Simulation summary

r2SCAN+rVV10 gives SiH₄ adsorbed on a bare amorphous HfO₂ slab (coverage 0.84 per nm², reacted: split into SiH3 (on O) and H (on Hf), 1 Si-H bond opened) (remark: not checked against measurements; one small patch, and a learned potential made the glass; other products may be lower) an E_ads for reactive adsorption from the gas phase (negative if exothermic) of -1.50 eV.
ωB97M-V//r2SCAN+rVV10 gives CH2 adsorbed on bare Ge(100), with buckled dimers (p(2×2)) (coverage 0.78 per nm², reacted: its C on 2 Ge, inserted into a surface bond, and in the surface 1 Ge-Ge bond opened) (remark: the same calculation in r2SCAN+rVV10 missed its lab check; other products may be lower) an E_ads for reactive adsorption from the gas phase (negative if exothermic) of -4.25 eV.
vdW-DF2 predicts that F2 adsorbed on bare TiN(100) (coverage 0.86 per nm², reacted: split into 2 × F (on Ti), 1 F-F bond opened) (remark: the same calculation in r2SCAN+rVV10 missed its lab check) has an E_ads for reactive adsorption from the gas phase (negative if exothermic) of -9.00 eV.
ωB97M-V//r2SCAN+rVV10 gives adsorbed MoCl₅ on a bare monoclinic ZrO₂ (1̄11) surface (coverage 0.75 per nm², reacted: split into MoCl4 (on O and Zr) and Cl (on Zr), 1 Mo-Cl bond opened) (remark: not checked against measurements; other products may be lower) an E_ads for reactive adsorption from the gas phase (negative if exothermic) of -4.14 eV.
rev-vdW-DF2//r2SCAN+rVV10 predicts that clean beta-phase Si₃N₄(0001) substrate after O₃ adsorption (coverage 0.67 per nm², reacted: split into O (on Si) and O2 (on N and Si), 1 O-O bond opened) (remark: not checked against measurements; the surface is metastable, as it has a lower form; other products may be lower) has an E_ads for reactive adsorption from the gas phase (negative if exothermic) of -5.41 eV.
RPBE predicts that H₂O₂/Mo(110), clean surface (coverage 0.89 per nm², reacted: split into 2 × OH (on Mo), 1 O-O bond opened) (remark: the same calculation in r2SCAN+rVV10 missed its lab check) has an E_ads for reactive adsorption from the gas phase (negative if exothermic) of -5.33 eV.
r2SCAN+rVV10 gives acetylacetone (enol) adsorbed on hydroxylated wurtzite ZnO(10-10), with 3.0 terminal OH, 3.0 bridging OH and 3.0 H2O per nm² (coverage 0.75 per nm², reacted: split into C5H7O2 (on Zn) and H (on O), 1 O-H bond opened) (remark: not checked against measurements; other products may be lower) an E_ads for reactive adsorption from the gas phase (negative if exothermic) of -0.86 eV.
r2SCAN+rVV10 predicts that SiMe3Cl adsorbed on bare rutile SnO2(110) (coverage 0.78 per nm², reacted: split into SiC3H9 (on O) and Cl (on Sn), 1 Si-Cl bond opened) (remark: not checked against measurements; depends on the slab's thickness; other products may be lower) has an E_ads for reactive adsorption from the gas phase (negative if exothermic) of -2.69 eV.
rev-vdW-DF2//r2SCAN+rVV10 predicts that SiH2 adsorbed on amorphous Al2O3 with 7.2 OH per nm² (coverage 0.90 per nm², reacted: SiOH3 (with OH from the surface, on Al)) (remark: not checked against measurements; one small patch, and a learned potential made the glass; the surface is metastable, as it has a lower form; other products may be lower) has an E_ads for reactive adsorption from the gas phase (negative if exothermic) of -2.12 eV.
vdW-DF2 gives EtI adsorbed on bare β-Mo2N(001) (coverage 0.69 per nm², reacted: split into C2H5 (on Mo) and I (on Mo), 1 I-C bond opened) (remark: the same calculation in r2SCAN+rVV10 missed its lab check; the surface is metastable, as it has a lower form; other products may be lower) an E_ads for reactive adsorption from the gas phase (negative if exothermic) of -2.48 eV.
rev-vdW-DF2//r2SCAN+rVV10 predicts that AlMeCl2 adsorbed on Si(100)-(2×1), with one Cl on each dimer atom (coverage 0.85 per nm², reacted: split into AlCl3 (with Cl from the surface, unbound) and CH3 (on Si), 1 Al-C bond opened) (remark: not checked against measurements; counts from the monomer, though the vapour can be largely dimers; other products may be lower) has an E_ads for reactive adsorption from the gas phase (negative if exothermic) of -0.91 eV.
HSE06-D3//r2SCAN+rVV10 predicts that MoF6 adsorbed on hydroxylated anatase TiO2(001), with 4.7 terminal OH per nm² (coverage 0.78 per nm², reacted: split into MoOF5 (with O from the surface, on Ti) and F (on Ti), 1 Mo-F bond opened) (remark: not checked against measurements; the real surface's reconstruction is left out; other products may be lower) has an E_ads for reactive adsorption from the gas phase (negative if exothermic) of -2.33 eV.
HSE06-D3//r2SCAN+rVV10 gives Si(OEt)4 adsorbed on dried amorphous SiO2, with strained, exposed Si and 1.4 free OH per nm² (coverage 0.69 per nm², reacted: split into SiC6H15O3 (on O) and C2H5O (on Si), 1 Si-O bond opened) (remark: the same calculation in r2SCAN+rVV10 missed its lab check; one small patch, and a learned potential made the glass; the surface is metastable, as it has a lower form; other products may be lower) an E_ads for reactive adsorption from the gas phase (negative if exothermic) of -2.36 eV.
rev-vdW-DF2 predicts that CF₂ adsorbate on a clean CoSi₂(111) substrate ending in a Si/Co/Si trilayer (coverage 0.91 per nm², reacted: split into CF (on Co and Si) and F (on Si), 1 C-F bond opened) (remark: not checked against measurements; other products may be lower) has an E_ads for reactive adsorption from the gas phase (negative if exothermic) of -3.26 eV.
r2SCAN+rVV10 gives SiH₃(NiPr₂) on the fluorinated β-Ga₂O₃(010) surface carrying 2.9 terminal and 8.7 bridging F atoms per nm² (coverage 0.73 per nm², reacted: split into SiC6H16N (on F) and H (on Ga), 1 Si-H bond opened) (remark: not checked against measurements; the surface is metastable, as it has a lower form; other products may be lower) an E_ads for reactive adsorption from the gas phase (negative if exothermic) of -2.06 eV.
r2SCAN+rVV10 predicts that MeSO3H adsorbed on W(110), with half a layer of O in threefold hollows (2×1) (coverage 0.88 per nm², reacted: split into CH4SO2 (on W) and O (on W), 1 S-O bond opened) (remark: not checked against measurements; other products may be lower) has an E_ads for reactive adsorption from the gas phase (negative if exothermic) of -2.99 eV.